baddeleyite (ZrO2), substitutional Tc impurity at the Zr site (Tc_Zr), lowest formation energy configuration for each q by DFT-r2SCAN (remark: not checked against measurements) → Ω_rel for q = -1 with EF at the valence-band maximum 1.5 Å3, relaxation volume in charge state -1 with the Fermi level at the conduction band minimum 1.4 Å3
MoSi2 [I4/mmm], hydrogen displaced off-center from the silicon lattice site by DFT-r2SCAN → ΔV_rel, 225-site supercell -1.7 Å3, d_min(defect–Mo) 1.75 angstrom, displacement of the H defect atom from its site center 0.89 angstrom, net atomic charge of the H defect atom from Bader analysis -0.29 e
B2 RuAl, substitutional Ni impurity at the Al site (Ni_Al) by DFT-r2SCAN (remark: not checked against measurements) → defect relaxation volume -2.4 Å3, strain derivative of the formation energy under tensile biaxial strain in the (001) plane 35 meV/%, slope of defect formation energy vs. axial tensile strain, uniaxial stress in the [100] direction 12 meV/%
monoclinic HfO2, N-Ti pair (N_i–Ti_Hf), lowest formation energy configuration for each q by DD-r2SCAN (remark: not checked against measurements) → Ω_rel for q = -1 with EF at the valence-band maximum 4.9 Å3, relaxation volume in charge state -1 with the Fermi level at the conduction band minimum 3.7 Å3, sensitivity of the defect formation energy to biaxial tensile strain in the (001) plane, charge state -1, electron chemical potential at the VBM 89 meV/%, strain coefficient of the formation energy for uniaxial stress along [100], tension positive, charge state q = -1, EF = VBM -61 meV/%
Cu, Ag substitutional (Ag_Cu) by DFT-r2SCAN (remark: the same calculation in PBEsol missed its lab check) → defect relaxation volume 6.3 Å3, strain derivative of the formation energy under tensile biaxial strain in the (111) plane -82 meV/%, slope of defect formation energy vs. axial tensile strain, uniaxial stress in the [100] direction -11 meV/%
MgO, substitutional Zr impurity at the Mg site (Zr_Mg), lowest formation energy configuration for each q by DFT-r2SCAN (remark: not checked against measurements) → Ω_rel for q = +2 with EF at the valence-band maximum 10.8 Å3, relaxation volume in charge state +2 with the Fermi level at the conduction band minimum 30.4 Å3, sensitivity of the defect formation energy to biaxial tensile strain in the (001) plane, charge state +2, electron chemical potential at the VBM -155 meV/%, strain coefficient of the formation energy for uniaxial stress along [110], tension positive, charge state q = +2, EF = VBM -74 meV/%
Si, N-vacancy complex (Va_Si–N_Si), lowest formation energy configuration for each q by DFT-r2SCAN → Ω_rel for q = +1 with EF at the valence-band maximum -27.9 Å3, relaxation volume in charge state +1 with the Fermi level at the conduction band minimum -30.7 Å3, sensitivity of the defect formation energy to biaxial tensile strain in the (001) plane, charge state +1, electron chemical potential at the VBM 214 meV/%, lowest slope of formation energy vs. tensile strain among defect orientations, uniaxial stress along [110], charge +1, Fermi level at the valence band maximum 3 meV/%, max. dE_f/dε over orientations (uniaxial stress ∥ [110], tensile ε > 0, q = +1, EF = E_VBM) 197 meV/%
4H-SiC, substitutional B impurity at the C site (B_C), lowest formation energy configuration for each q by DFT-HSE06 (remark: not checked against measurements) → Ω_rel for q = +1 with EF at the valence-band maximum 4.7 Å3, relaxation volume in charge state +1 with the Fermi level at the conduction band minimum 5.0 Å3, sensitivity of the defect formation energy to biaxial tensile strain in the (001) plane, charge state +1, electron chemical potential at the VBM -79 meV/%, strain coefficient of the formation energy for uniaxial stress along [100], tension positive, charge state q = +1, EF = VBM -31 meV/%